Crystal	Space group	Case	Method	Remark	Result
strontium orthogermanate	P2$_{1}$/c	S incorporated on the O sublattice ($\mathrm{S_{O}}$) (site 1 of 4), site fraction 1/16	DFT (LDA)	doubtful: it includes the strain energy of another functional's geometry	substitution energy 3.17 eV
iron cobalt arsenide FeCoAs	P31m	Mn incorporated on the Co sublattice ($\mathrm{Mn_{Co}}$), site fraction 1/9	DFT-r2SCAN	-	lattice constant a 6.073 Å; lattice constant c 3.557 Å; mean distance from the doped site to its 12 nearest neighbours 2.616 Å; change in volume per atom 0.868 %
Ga$_{6}$AlAs$_{4}$Sb$_{3}$	P1	neutral Ga-on-Sb antisite ($\mathrm{Ga_{Sb}}$) (site 3 of 3), 28-atom supercell	DFT-r2SCAN	-	mean outward shift of the defect site's first shell of neighbours -0.150 Å; largest shift of a host atom 0.173 Å
ZrP2O7	Pnnm	(001) surface, 8.2 Å film	HSE03	-	electron affinity 5.15 eV
thorium copper phosphide ThCu$_{2}$P$_{2}$	P$\bar{3}$m1	(11$\bar{2}$0) slab, film thickness 5.9 Å	DFT-r2SCAN	-	electron affinity 3.50 eV
SrHN	Pnma	(010) surface, 9.7 Å film	HSEsol	doubtful: it includes the strain energy of another functional's geometry	surface energy 0.84 J/m2
ZB indium arsenide	-	Nb incorporated on the In sublattice ($\mathrm{Nb_{In}}$), doped with 6.25% niobium	PBEsol+DMFT	-	largest lasting moment of a d shell in the paramagnet 1.747 μB; largest instantaneous moment of a d shell 2.257 μB
rubidium copper hafnium telluride Rb$_{2}$Cu$_{2}$HfTe$_{4}$	C222	Se incorporated on the Te sublattice ($\mathrm{Se_{Te}}$), site fraction 1/16	DFT-PBEsol	-	substitution energy -0.55 eV